Computed values

## TaWS3Se (Pm), sheet, 1 layer
vdW-DF2 results
energy of cleavage: 0.31 J m⁻²

## orthorhombic Ga1 In1 Se3 (Cmc2$_{1}$), 2D sheet, 2 ML
r2SCAN+rVV10 results
energy of cleavage: 0.27 J m⁻²

## monoclinic S4 Sb6 Se2 Te3 (Cm), 2D sheet, 2 ML
PET-MAD-S 1.6+D3(BJ) (machine-learned potential) results
energy of cleavage: 0.32 J m⁻²

## tetragonal Te4 V1 (P4/nbm), 2D sheet, 2 ML
r2SCAN+D3(BJ) results
energy of cleavage: 0.38 J m⁻²

## monoclinic ordered Sb$_{2}$S$_{0.5}$Te$_{2.5}$ (Cm), 2D sheet, 1 ML
HSE06+D3 results
energy of cleavage: 0.25 J m⁻²

## Hf5SSe9 (Cm), sheet, 1 layer
PET-OMat-S+D3(BJ) (machine-learned potential) results
energy of cleavage: 0.42 J m⁻²

## rhombohedral H2 I1 La1 (R$\bar{3}$m), 2D sheet, 2 ML
r2SCAN+D3(BJ) results
energy of cleavage: 0.25 J m⁻²

## monoclinic As1 P1 (P2$_{1}$/m), 2D sheet, 3 ML
r2SCAN+D4 results
energy of cleavage: 0.25 J m⁻²